Computed values

We ran rev-vdW-DF2 on the reaction SiH2N(CH3)2* → SiHN(CH3)2* + H* on Si-terminated Mo3Si(110) (remark: not checked against measurements) and found that its reaction energy with each species adsorbed separately is 0.35 eV. We ran HSE06-D3(BJ)//r2SCAN+rVV10 on the reaction N-H* + MoCl5 → N-MoCl4* + HCl at a full inhibitor layer of 1,2-ethanedithiol (bound by ethanedithiol + NH2* → C2H5S2* + NH3; 3.4 per nm²), less one molecule per cell, on amorphous Si₃N₄ surface with 4.3 NH₂ nm⁻² and 4.3 NH nm⁻² (A = 1.16 nm² per cell) (remark: not checked against measurements; its edge-sharing tetrahedra may be unusually reactive; one patch of a glass that a learned potential made; the reference layer relaxed to a lower form; the separated products may be too high; the slab has a lower form) and found that its overall reaction energy, separated reactants to separated products is -0.26 eV. We ran HSE06-D3(BJ)//r2SCAN+rVV10 on the reaction SiHCl(g) → SiHCl* (addition to dangling bonds; one Si atom bonds to the bare site) at a bare Si atom on otherwise H-passivated 4H-SiC(11-20) (neighbouring C site occupied by H, cell area 1.07 nm²) (remark: not checked against measurements) and found that its reaction energy relative to the separated reactants is -2.60 eV. We ran rev-vdW-DF2 on adsorbed TiCl₄ + adsorbed Al → adsorbed TiCl₃ + adsorbed AlCl on Al-terminated Al₃Ti(110) (remark: this method puts whole depositions too far uphill) and found that its reaction energy with each species adsorbed separately is 0.13 eV. We ran r2SCAN+rVV10 on the reaction O-H* + Ru(EtCp)2 → O-Ru(EtCp)* + EtCpH (Ru(EtCp)2 = bis(ethylcyclopentadienyl)ruthenium) at a full inhibitor layer of ethanol (bound by EtOH + OH* → C2H5O* + H2O; 5.9 per nm²), less one molecule per cell, on amorphous HfO₂ with 6.7 OH/nm² (A = 1.19 nm² per cell) (remark: not checked against measurements; one patch of a glass that a learned potential made) and found that its reaction energy to the adsorbed products, relative to the separated reactants is 1.77 eV and its overall reaction energy, separated reactants to separated products is 2.59 eV. We ran r2SCAN+rVV10//rev-vdW-DF2 on the surface reaction Mo(NH₂)Br₃(ads) → Mo(NH)Br₃(ads) + H(ads) on the Mo/N-terminated (001) plane of β-Mo₂N (remark: this method puts whole depositions too far uphill; may include the slab's own magnetism; the program warned about an electronic state) and found that its reaction energy with each species adsorbed separately is 0.36 eV. We ran RPBE//r2SCAN+rVV10 on the reaction thiophene → C4H3S* + H* (by C-H scission) on Ru (0001), bare (A = 1.01 nm² per cell) (remark: not checked against measurements) and found that its reaction energy to the adsorbed products, relative to the separated reactants is -0.70 eV. When the reaction Ca-O + H2O → Ca-OH + H-O of one molecule with one Ca-O bond in amorphous CaMgSi2O6 (at one 2.36 Å bond picked as typical, with the attacked Ca bonded to 6 O, and the leaving O to 1 Si, 1 Mg and 1 Ca at angles of 104° and 129° to the bond) is calculated with r2SCAN on r2SCAN+rVV10 geometries (remark: the same calculation in r2SCAN+rVV10 missed its lab check on reaction energies; a learned potential made the glass; other bonds change too; the search is unsure in glasses with a metal; the attacked bond doesn't fully break), the reaction energy relative to the gas-phase molecule and the pristine glass (negative = exothermic) is 0.88 eV. We ran RPBE//rev-vdW-DF2 on the reaction Al(CH3CH(CH3)O)Cl* → AlCl* + CH3CH(CH3)O* on Al-terminated γ-TiAl(110) (remark: this method puts whole depositions too far uphill) and found that its reaction energy with each species adsorbed separately is 0.37 eV. We ran r2SCAN+rVV10//rev-vdW-DF2 on the reaction Rh(Cp)* → Rh(cyclo[CCHCHCHCH])* + H* on Al/Rh-terminated RhAl(110) (remark: this method puts whole depositions too far uphill) and found that its reaction energy with each species adsorbed separately is 0.66 eV. We ran rev-vdW-DF2 on r2SCAN+rVV10 geometries on the reaction Si-CH3 + H2O → Si-OH + CH4 of one molecule with one Si-CH3 bond in hydrogenated amorphous SiC with 42 atomic percent hydrogen (simulated as Si₄₀C₄₄H₆₀) (lowest obtained in a survey of bonds of the same type) (remark: the same calculation in r2SCAN+rVV10 missed its lab check on reaction energies; the glass is a bond-switching model) and found that its final-state energy relative to the free reactant molecule and pristine glass (by-product in the gas phase, negative if exoergic) is -1.29 eV. We ran rev-vdW-DF2//r2SCAN+rVV10 on the reaction O-H* + Ru(EtCp)2 → O-Ru(EtCp)* + EtCpH (Ru(EtCp)2 = bis(ethylcyclopentadienyl)ruthenium) at a full inhibitor layer of aniline (bound by aniline + OH* → C6H6N* + H2O; 2.3 per nm²), less one molecule per cell, on hydroxylated m-ZrO₂(-111) surface (4.5 bridging OH/nm²) (A = 1.33 nm² per cell) (remark: not checked against measurements; the separated products may be too high) and found that its overall reaction energy, separated reactants to separated products is 1.43 eV. We ran r2SCAN+rVV10//rev-vdW-DF2 on the step in which adsorbed TiI₄ and adsorbed SiI₃ react to give adsorbed TiI₃ and adsorbed SiI₄ on Si-terminated C54-TiSi₂(111) (remark: this method puts whole depositions too far uphill) and found that its reaction energy with each species adsorbed separately is 0.48 eV. When the reaction Ti(NH2)F3* → Ti(NH2)F2* + F* on N/Ti-terminated TiN(100) is calculated with optB88-vdW//rev-vdW-DF2 (remark: this method puts whole depositions too far uphill), the reaction energy with each species adsorbed separately is 1.27 eV. When the reaction [C5H7O2]* + Hf(NMe2)4 → NMe2* + [C5H7O2]Hf(NMe2)3* (Hf(NMe2)4 = tetrakis(dimethylamido)hafnium) at a full inhibitor layer of acetylacetone (enol) (bound by Hacac → C5H7O2* + ½ H2; 3.3 per nm²) on Mo (110), bare (A = 1.54 nm² per cell) is calculated with r2SCAN+rVV10 (remark: not checked against measurements), the reaction energy to the adsorbed products, relative to the separated reactants is 1.24 eV. We ran RPBE//r2SCAN+rVV10 on the reaction Cl* + H* → HCl(g) (recombinative desorption) at the two atoms of one dimer (Si-Cl and Si-H) on otherwise bare Si(001)-2×1 with one Ge atom in the nearest like top site that isn't bonded to the site (A = 2.36 nm² per surface cell) (remark: not checked against measurements) and found that its net reaction energy to the desorbed, separated products is 2.29 eV. When the dissociation step *C₂H₅ → *CH₃ + *CH₂ on the (110) facet of W is calculated with rev-vdW-DF2 (remark: not checked against measurements), the reaction energy with each species adsorbed separately is -0.60 eV. When the reaction Si-H* + AsH3 → Si-AsH2* + H2 on H-passivated Si(110) with a single H bonded to every outermost Si atom (A = 1.25 nm² per cell) is calculated with optB88-vdW//r2SCAN+rVV10 (remark: not checked against measurements), the reaction energy to the adsorbed products, relative to the separated reactants is -0.48 eV, the overall reaction energy, separated reactants to separated products is -0.41 eV and the desorption energy E_des of the gas-phase product is 0.06 eV. We ran rev-vdW-DF2 on cleavage of chlorine from surface-bound SiCl₃I, with SiCl₂I and Cl both staying adsorbed, on TaSi₂(10-12) terminated by silicon (remark: not checked against measurements) and found that its reaction energy with each species adsorbed separately is -1.34 eV. We ran optB88-vdW//r2SCAN+rVV10 on the reaction MoCl4* + H2 → MoHCl3* + HCl on SiOCH-like methylated a-SiO₂ (2.8 Si-CH₃/nm², 1.4 OH/nm²) after MoCl₅ has reacted with surface O-H to give surface O-MoCl₄ and release HCl (A = 1.45 nm² per cell) (remark: not checked against measurements; one patch of a glass that a learned potential made; the reference surface relaxed to a lower form; the slab may have a lower form) and found that its overall reaction energy, separated reactants to separated products is 0.96 eV. When the reaction Al(CH3CH(CH2)CH3)2(acac)* → Al(CH3CH(CH2)CH3)(acac)* + CH3CH(CH2)CH3* on Al/Ni-terminated NiAl(110) (acac: acetylacetonate) is calculated with RPBE//rev-vdW-DF2 (remark: this method puts whole depositions too far uphill), the reaction energy with each species adsorbed separately is -0.89 eV. We ran r2SCAN+rVV10 on the reaction Si-CH3 + HCl → Si-Cl + CH4 of one molecule with one Si-CH3 bond in organosilicate glass (SiCOH) with two methyl groups to three Si (modelled as Si27C18O45H54) (at one 1.84 Å bond picked for a low transition state, with the attacked Si bonded to 3 O and 1 C, and the leaving C to 3 H and 1 Si at angles of 109°, 112° and 112° to the bond) (remark: this method missed its lab check on reaction energies; the glass is a bond-switching model) and found that its final-state energy relative to the free reactant molecule and pristine glass (by-product in the gas phase, negative if exoergic) is -1.11 eV. We ran RPBE//rev-vdW-DF2 on the dissociation step *CH₃C(N)NC(CH)O → *CH₃C(N)N + *CHCO on the (111) facet of Cu (remark: not checked against measurements) and found that its reaction energy with each species adsorbed separately is 0.62 eV. We ran r2SCAN+rVV10 on the etch step *IrF4 + *F → IrF5(g) (the Ir is an adatom, and takes F from the terrace) on Ir(111) with 3.9 F per nm² on its terrace (1.02 nm² cell) (remark: not checked against measurements; the open-shell product is less sure) and found that its energy change of reaction through to fully separated products is 4.13 eV, its desorption energy of the product molecule is 3.86 eV and its E_des of the product from its lowest-energy adsorbed state found is 3.97 eV.